dication [Ce(C7H5O2)(H2O)7]²⁺ in water, capped square antiprismatic, doublet, ligand bound by 2 carboxyl O; ligand, in any protonation state: benzoate; B3LYP-D4/C-PCM with 12 explicit outer waters; average Ce–O(carboxyl) bond length 2.594 Å; average cerium–water bond length 2.621 Å; H-bond count with outer waters (solute as donor) 14; number of hydrogen bonds accepted from outer-sphere water molecules 7